Q: What does PBEsol+DMFT give for MoPt3 (space group Pmmm)?
A: The largest screened d-shell local moment in the paramagnetic phase is 0.172 μ_B, the maximum short-time (τ = 0) d-shell moment is 1.784 μ_B and the quasi-particle mass in units of the bare band mass is 1.073.

Q: What does LAK give for CsPbSiO3F (space group P-6m2) (on the lattice of CsPbCO3F)?
A: The calculated energy gap is 3.6 eV.

Q: What does TPSS give for Mg₂CoAl (space group P6₃/mmc) (in the Mg₂PtAl lattice)?
A: The average DOS within approximately ±0.2 eV of the Fermi level is 0.847 states/eV per atom.

Q: What does HSEsol give for wurtzite-derived beryllium silicon nitride (ε_biax = +0.75% in the (001) plane)?
A: The calculated energy gap is 6.4 eV.

Q: What does HSEsol give for HgI (dimercury diiodide) (space group I4/mmm)?
A: The CBM effective mass is 0.21 m_0.

Q: What does r2SCAN0 give for Zn₂GeSiP₄ (space group I4̄)?
A: The calculated direct band gap is 2.878 eV.

Task: estimate the PET-OMAD-S (machine-learned potential) result for Sc₂Pd₄ZnIn (space group C2/m) (atomic ordering with C2/m symmetry).
Answer: compression modulus 128 GPa

Q: What does SOGGA give for MgNi₂Ga (space group P4₂/mmc)?
A: The volume per atom is 13 A^3/atom.

Task: estimate the DFT (PBEsol) result for Ti₃VN₄ (space group Cmmm).
Answer: calculated energy gap 0.0 eV

Q: What does HSE06 hybrid DFT give for In₈P₇As (space group Fmm2) (remark: doubtful: it includes the strain energy of another functional's geometry)?
A: The formation energy per atom is -0.3 eV atom⁻¹.

Task: estimate the MN12-SX result for Ga₄TeS₃ (space group Pm) (P1 ordering, 39% unlike pairs).
Answer: calculated energy gap 1.8 eV

Task: estimate the TPSS result for Ta₃Cr₃C₂N₄ (space group P3m1) (remark: doubtful: it includes the strain energy of another functional's geometry).
Answer: formation energy per atom -0.5 eV atom⁻¹